When the 6-cation-layer free-standing (0001) slab of hexagonal wurtzite GaN (P63mc) (2 × 2 in-plane supercell, 1 N³⁻ added at the face P points toward and 1 removed at the opposite face, per 35 Å²) is calculated with r²SCAN+rVV10 (remark: not checked against measurements), the surface stress component parallel to the 6.37 Å lattice vector (positive = tensile) is -0.52 N/m, the tension-positive surface stress at right angles to the cell's 6.37 Å side is -0.52 N/m and the absolute value of the shear surface stress τxy with x parallel to the 6.37 Å lattice vector is 0.00 N/m.